With transition-state theory on RPBE, we obtain for an isolated Ru adatom on Co(0001) whose top layer contains Ga at a fraction of 1/4 (remark: not checked against measurements; the added element's arrangement is assumed) an adatom hop rate per path along the easy diffusion direction at 25 °C of 96 s⁻¹, an adatom hop rate per path along the easy diffusion direction at 100 °C of 11000 s⁻¹, an adatom hop rate per path along the easy diffusion direction at 250 °C of 2.3e+06 s⁻¹ and an adatom hop rate per path along the easy diffusion direction at 400 °C of 4.6e+07 s⁻¹.
With transition-state theory on RPBE with rev-vdW-DF2's prefactor, we obtain for a single Ir adatom on uncoated RuAl(110) (remark: the same calculation in r2SCAN+rVV10 missed its lab check on barriers) an adatom hop rate per path along the easy diffusion direction at 25 °C of 43 s⁻¹, an adatom hop rate per path along the easy diffusion direction at 100 °C of 6000 s⁻¹, an adatom hop rate per path along the easy diffusion direction at 250 °C of 1.7e+06 s⁻¹ and an adatom hop rate per path along the easy diffusion direction at 400 °C of 3.8e+07 s⁻¹.
With transition-state theory on RPBE with PBEsol's prefactor, we obtain for a lone Rh adatom on an Ge-doped Rh(111) surface (1/4 of top-layer sites substituted) (remark: not checked against measurements; the added element's arrangement is assumed) an adatom hop rate per path along the easy diffusion direction at 25 °C of 490 s⁻¹, an adatom hop rate per path along the easy diffusion direction at 100 °C of 46000 s⁻¹, an adatom hop rate per path along the easy diffusion direction at 250 °C of 8.2e+06 s⁻¹ and an adatom hop rate per path along the easy diffusion direction at 400 °C of 1.4e+08 s⁻¹.
Calculations on a single oxygen atom on the (111) face of copper with transition-state theory on r2SCAN+rVV10 (remark: this method missed its lab check on barriers) yield an adatom hop rate per path along the easy diffusion direction at 25 °C of 1.7e+06 s⁻¹, an adatom hop rate per path along the easy diffusion direction at 100 °C of 3.8e+07 s⁻¹, an adatom hop rate per path along the easy diffusion direction at 250 °C of 1.3e+09 s⁻¹ and an adatom hop rate per path along the easy diffusion direction at 400 °C of 9.4e+09 s⁻¹.